Simulation summary

## hafnon (HfSiO₄), N replacing O, charge 0, Cs symmetry
r2SCAN meta-GGA results
d(N–Si) at the defect: 1.706 Å
net spin magnetic moment: 1 Bohr magnetons

## α-quartz SiO2 (P3221), Ga on Si's site next to N on O's site, charge -1, C1 symmetry
PBEsol at r2SCAN's lattice results
d(N–Si) at the defect: 1.696 Å

## Si, pair made of C at a substitutional site and the N interstitial, charge +1, Cs symmetry
r2SCAN meta-GGA results
minimum N-Si bond distance at the defect in the 64-site cell with one k-point: 1.695 Å
minimum C-Si bond distance at the defect in the 64-site cell with one k-point: 1.867 Å
net spin magnetic moment: 0 Bohr magnetons

## bare C54-phase TiSi₂(001), N atom (bonded to 2 Si and 2 Ti of the surface) of adsorbed atomic N, coverage 0.64 per nm²
r2SCAN+rVV10 results
remark: the thin slab distorts; the surface is metastable, as it has a lower form
r(N_ads–Si_surf): 1.75 Å
distance from N to the nearest surface Ti atom: 2.28 Å
largest N(adsorbate)–Ti(surface) bond distance: 2.48 Å
height relative to the topmost heavy atom of the surface before adsorption: 0.8 Å